First-principles data

In2O3 (bixbyite), (111) surface, no adsorbates, ligand transfer O* + TaF5 → O-TaF4* + F*, which hands F to a top In atom (originally bonded to 5 O), surface unit cell of 1.78 nm² / r2SCAN+rVV10 / r(F-In) at the TS, bond formed 3.42 Å / r(Ta-O) at the TS, bond formed 1.88 Å / tantalum-fluorine distance in the transition-state geometry, for the bond that breaks 3.09 Å / minimum possible magnitude of the TS imaginary frequency 93 cm-1